| compound | case | functional | remark | zinc-67 quadrupolar coupling C_Q [MHz] |
|---|---|---|---|---|
| amorphous InGaZnO4 | Zn atom (bonded to 4 O; 3.22 Å from the defect) at interstitial H (charge -1; as H on metal; nearest metals Zn at 1.6 Å, Ga at 1.7 Å, Zn at 3.0 Å, Zn at 3.2 Å and Ga at 3.3 Å) | LAK on r²SCAN geometries | such values missed their lab check; a learned potential made the glass; usually not the lowest form at this charge | 24.4 |